Calculated properties

isolated slab with 4 metal-atom layers built from bulk P42/nmc ZrO2 in the (001) orientation, Miller indices referred to a 3.6 × 3.6 × 5.2 Å cell, clean surface | r2SCAN+rVV10 (remark: the same calculation in HSE06 missed its lab check; the k-mesh can miss a band edge) | average bulk-referenced IP of the two surfaces 7.98 eV